At the r²SCAN level, HfTi$_2$GaC [P4/mmm] shows a plasma frequency of 3.11 eV, an RMS Fermi velocity of 3.26 ×10⁵ m/s, a figure of merit ρ$_{0λ}$ of 17.8 ×10⁻¹⁶ Ω m², a minimum plasma frequency of 3.09 eV, an ω$_p$,max of 3.12 eV and a ρλ along the most favorable axis of 17.2 ×10⁻¹⁶ Ω m².
According to r²SCAN, LiHg$_3$ [P6$_3$/mmc] has a plasma frequency of 6.53 eV, an RMS Fermi velocity of 11.2 ×10⁵ m/s, a figure of merit ρ$_{0λ}$ of 13.5 ×10⁻¹⁶ Ω m², a minimum plasma frequency of 5.93 eV, an ω$_p$,max of 7.58 eV and a ρλ along the most favorable axis of 10.4 ×10⁻¹⁶ Ω m².
At the r²SCAN level, Gd3Mg3AuTl2 [P-62m] shows a plasma frequency of 2.46 eV, an RMS Fermi velocity of 3.73 ×10⁵ m/s, a figure of merit ρ$_{0λ}$ of 35.0 ×10⁻¹⁶ Ω m², a minimum plasma frequency of 1.65 eV, an ω$_p$,max of 3.57 eV and a ρλ along the most favorable axis of 18.2 ×10⁻¹⁶ Ω m².
At the r²SCAN level, Tl$_2$O$_3$ [R$\bar{3}$c] shows a plasma frequency of 0.68 eV, an RMS Fermi velocity of 2.38 ×10⁵ m/s, a figure of merit ρ$_{0λ}$ of 418 ×10⁻¹⁶ Ω m², a minimum plasma frequency of 0.67 eV, an ω$_p$,max of 0.68 eV and a ρλ along the most favorable axis of 389 ×10⁻¹⁶ Ω m².
According to r2SCAN+rVV10, SbSe [P$\bar{3}$m1] has a plasma frequency of 0.48 eV, an RMS Fermi velocity of 2.82 ×10⁵ m/s, a figure of merit ρ$_{0λ}$ of 685 ×10⁻¹⁶ Ω m², a minimum plasma frequency of 0.37 eV, an ω$_p$,max of 0.53 eV and a ρλ along the most favorable axis of 594 ×10⁻¹⁶ Ω m².
According to r²SCAN, MgCu$_2$Ga [Fm$\bar{3}$m] has a plasma frequency of 8.00 eV, an RMS Fermi velocity of 12.9 ×10⁵ m/s and a figure of merit ρ$_{0λ}$ of 10.0 ×10⁻¹⁶ Ω m².
At the r²SCAN level, CaLa2PdIn3Ge2 [Amm2] shows a plasma frequency of 2.78 eV, an RMS Fermi velocity of 4.43 ×10⁵ m/s, a figure of merit ρ$_{0λ}$ of 29.5 ×10⁻¹⁶ Ω m², a minimum plasma frequency of 2.64 eV, an ω$_p$,max of 2.88 eV and a ρλ along the most favorable axis of 25.0 ×10⁻¹⁶ Ω m².
According to r²SCAN, La$_7$Hf [Fm$\bar{3}$m] has a plasma frequency of 3.06 eV, an RMS Fermi velocity of 2.67 ×10⁵ m/s and a figure of merit ρ$_{0λ}$ of 15.8 ×10⁻¹⁶ Ω m².
At the r²SCAN level, Zr$_5$Fe$_4$Ag [P4/mmm] shows a plasma frequency of 3.24 eV, an RMS Fermi velocity of 3.58 ×10⁵ m/s, a figure of merit ρ$_{0λ}$ of 18.0 ×10⁻¹⁶ Ω m², a minimum plasma frequency of 1.95 eV, an ω$_p$,max of 3.72 eV and a ρλ along the most favorable axis of 13.8 ×10⁻¹⁶ Ω m².
At the r2SCAN+rVV10 level, Ba$_8$Bi$_3$Sb$_2$ [Cmmm] shows a plasma frequency of 1.04 eV, an RMS Fermi velocity of 2.97 ×10⁵ m/s, a figure of merit ρ$_{0λ}$ of 148 ×10⁻¹⁶ Ω m², a minimum plasma frequency of 0.98 eV, an ω$_p$,max of 1.11 eV and a ρλ along the most favorable axis of 133 ×10⁻¹⁶ Ω m².
According to r²SCAN, IrPt$_4$Cu$_3$ [I4/mmm] has a plasma frequency of 4.63 eV, an RMS Fermi velocity of 4.78 ×10⁵ m/s, a figure of merit ρ$_{0λ}$ of 12.3 ×10⁻¹⁶ Ω m², a minimum plasma frequency of 3.35 eV, an ω$_p$,max of 5.15 eV and a ρλ along the most favorable axis of 10.2 ×10⁻¹⁶ Ω m².
At the r²SCAN level, CrNiRuAl [F$\bar{4}$3m] shows a plasma frequency of 2.07 eV, an RMS Fermi velocity of 2.18 ×10⁵ m/s, a figure of merit ρ$_{0λ}$ of 27.1 ×10⁻¹⁶ Ω m² and a current spin polarization of 100 %.
According to r²SCAN, SrAu$_2$Zn$_3$ [P6/mmm] has a plasma frequency of 6.51 eV, an RMS Fermi velocity of 8.94 ×10⁵ m/s, a figure of merit ρ$_{0λ}$ of 11.4 ×10⁻¹⁶ Ω m², a minimum plasma frequency of 5.51 eV, an ω$_p$,max of 8.14 eV and a ρλ along the most favorable axis of 7.91 ×10⁻¹⁶ Ω m².
At the r2SCAN+rVV10 level, Ba$_2$BiGeS$_5$ [Cmc2$_1$] shows a plasma frequency of 2.35 eV, an RMS Fermi velocity of 12.1 ×10⁵ m/s, a figure of merit ρ$_{0λ}$ of 107 ×10⁻¹⁶ Ω m², a minimum plasma frequency of 0.07 eV, an ω$_p$,max of 4.07 eV and a ρλ along the most favorable axis of 35.8 ×10⁻¹⁶ Ω m².
According to r²SCAN, ZrTi$_2$Sb$_3$ [Pmc2$_1$] has a plasma frequency of 1.37 eV, an RMS Fermi velocity of 2.16 ×10⁵ m/s, a figure of merit ρ$_{0λ}$ of 60.6 ×10⁻¹⁶ Ω m², a minimum plasma frequency of 0.92 eV, an ω$_p$,max of 1.57 eV and a ρλ along the most favorable axis of 48.4 ×10⁻¹⁶ Ω m².
At the r²SCAN level, Ca$_2$Pd$_4$AlGe$_3$ [P$\bar{4}$m2] shows a plasma frequency of 4.96 eV, an RMS Fermi velocity of 6.00 ×10⁵ m/s, a figure of merit ρ$_{0λ}$ of 12.4 ×10⁻¹⁶ Ω m², a minimum plasma frequency of 3.79 eV, an ω$_p$,max of 5.45 eV and a ρλ along the most favorable axis of 10.0 ×10⁻¹⁶ Ω m².
According to r²SCAN, MgPtCu4 [F-43m] has a plasma frequency of 5.78 eV, an RMS Fermi velocity of 6.88 ×10⁵ m/s and a figure of merit ρ$_{0λ}$ of 10.6 ×10⁻¹⁶ Ω m².
According to r²SCAN, W$_2$Ga$_2$Al$_7$ [C2/m] has a plasma frequency of 3.40 eV, an RMS Fermi velocity of 5.03 ×10⁵ m/s, a figure of merit ρ$_{0λ}$ of 23.4 ×10⁻¹⁶ Ω m², a minimum plasma frequency of 2.36 eV, an ω$_p$,max of 3.98 eV and a ρλ along the most favorable axis of 18.7 ×10⁻¹⁶ Ω m².
According to r²SCAN, Ag$_6$CrF$_{12}$ [R$\bar{3}$] has a plasma frequency of 0.51 eV, an RMS Fermi velocity of 0.82 ×10⁵ m/s, a figure of merit ρ$_{0λ}$ of 165 ×10⁻¹⁶ Ω m², a minimum plasma frequency of 0.32 eV, an ω$_p$,max of 0.59 eV and a ρλ along the most favorable axis of 128 ×10⁻¹⁶ Ω m².
According to r²SCAN, HfZr$_2$InB [P4/mmm] has a plasma frequency of 3.50 eV, an RMS Fermi velocity of 4.24 ×10⁵ m/s, a figure of merit ρ$_{0λ}$ of 17.3 ×10⁻¹⁶ Ω m², a minimum plasma frequency of 3.46 eV, an ω$_p$,max of 3.57 eV and a ρλ along the most favorable axis of 15.7 ×10⁻¹⁶ Ω m².
At the r²SCAN level, Sc2Co5CuB2 [P4/mbm] shows a plasma frequency of 2.55 eV, an RMS Fermi velocity of 2.45 ×10⁵ m/s, a figure of merit ρ$_{0λ}$ of 19.9 ×10⁻¹⁶ Ω m², a minimum plasma frequency of 1.80 eV, an ω$_p$,max of 3.61 eV and a ρλ along the most favorable axis of 10.3 ×10⁻¹⁶ Ω m².
According to r2SCAN+rVV10, K3Ag2PbCl9 [P-3m1] has a plasma frequency of 1.82 eV, an RMS Fermi velocity of 3.32 ×10⁵ m/s, a figure of merit ρ$_{0λ}$ of 51.2 ×10⁻¹⁶ Ω m², a minimum plasma frequency of 1.56 eV, an ω$_p$,max of 1.94 eV and a ρλ along the most favorable axis of 46.4 ×10⁻¹⁶ Ω m².
At the r²SCAN level, YbNiGa [Pnma] shows a plasma frequency of 3.25 eV, an RMS Fermi velocity of 2.52 ×10⁵ m/s, a figure of merit ρ$_{0λ}$ of 12.9 ×10⁻¹⁶ Ω m², a minimum plasma frequency of 2.35 eV, an ω$_p$,max of 3.84 eV and a ρλ along the most favorable axis of 9.21 ×10⁻¹⁶ Ω m².
At the r2SCAN+rVV10 level, KMnTe$_2$ [I$\bar{4}$m2] shows a plasma frequency of 2.48 eV, an RMS Fermi velocity of 4.57 ×10⁵ m/s, a figure of merit ρ$_{0λ}$ of 38.0 ×10⁻¹⁶ Ω m², a minimum plasma frequency of 1.80 eV, an ω$_p$,max of 2.76 eV and a ρλ along the most favorable axis of 30.9 ×10⁻¹⁶ Ω m².
At the r²SCAN level, CaNi$_4$Al$_8$ [I4/mmm] shows a plasma frequency of 4.09 eV, an RMS Fermi velocity of 5.52 ×10⁵ m/s, a figure of merit ρ$_{0λ}$ of 18.1 ×10⁻¹⁶ Ω m², a minimum plasma frequency of 3.50 eV, an ω$_p$,max of 4.36 eV and a ρλ along the most favorable axis of 16.6 ×10⁻¹⁶ Ω m².
According to r²SCAN, MnPt$_2$Zn$_6$ [C2/m] has a plasma frequency of 5.78 eV, an RMS Fermi velocity of 8.22 ×10⁵ m/s, a figure of merit ρ$_{0λ}$ of 13.0 ×10⁻¹⁶ Ω m², a minimum plasma frequency of 4.95 eV, an ω$_p$,max of 6.56 eV and a ρλ along the most favorable axis of 10.3 ×10⁻¹⁶ Ω m².
According to r²SCAN, HfCo4Au [F-43m] has a plasma frequency of 3.88 eV, an RMS Fermi velocity of 2.72 ×10⁵ m/s, a figure of merit ρ$_{0λ}$ of 10.7 ×10⁻¹⁶ Ω m² and a current spin polarization of 42 %.
At the r²SCAN level, ScZrTi [Cmcm] shows a plasma frequency of 2.79 eV, an RMS Fermi velocity of 2.53 ×10⁵ m/s, a figure of merit ρ$_{0λ}$ of 17.2 ×10⁻¹⁶ Ω m², a minimum plasma frequency of 1.36 eV, an ω$_p$,max of 3.58 eV and a ρλ along the most favorable axis of 10.9 ×10⁻¹⁶ Ω m².
According to r²SCAN, Sc$_3$Ni$_8$Bi [P3m1] has a plasma frequency of 1.42 eV, an RMS Fermi velocity of 1.35 ×10⁵ m/s, a figure of merit ρ$_{0λ}$ of 37.0 ×10⁻¹⁶ Ω m², a minimum plasma frequency of 1.28 eV, an ω$_p$,max of 1.67 eV and a ρλ along the most favorable axis of 28.2 ×10⁻¹⁶ Ω m².
According to r²SCAN, Sc3Ru2Ge [P4/mmm] has a plasma frequency of 4.78 eV, an RMS Fermi velocity of 6.46 ×10⁵ m/s, a figure of merit ρ$_{0λ}$ of 14.6 ×10⁻¹⁶ Ω m², a minimum plasma frequency of 3.13 eV, an ω$_p$,max of 5.43 eV and a ρλ along the most favorable axis of 11.5 ×10⁻¹⁶ Ω m².
According to r²SCAN, Sc$_2$RhCuGa$_4$ [Amm2] has a plasma frequency of 3.88 eV, an RMS Fermi velocity of 4.98 ×10⁵ m/s, a figure of merit ρ$_{0λ}$ of 17.1 ×10⁻¹⁶ Ω m², a minimum plasma frequency of 3.14 eV, an ω$_p$,max of 4.79 eV and a ρλ along the most favorable axis of 11.8 ×10⁻¹⁶ Ω m².
According to r²SCAN, Mg$_2$Ni$_3$Ga$_4$ [Fmmm] has a plasma frequency of 4.94 eV, an RMS Fermi velocity of 5.15 ×10⁵ m/s, a figure of merit ρ$_{0λ}$ of 11.6 ×10⁻¹⁶ Ω m², a minimum plasma frequency of 3.86 eV, an ω$_p$,max of 6.25 eV and a ρλ along the most favorable axis of 7.81 ×10⁻¹⁶ Ω m².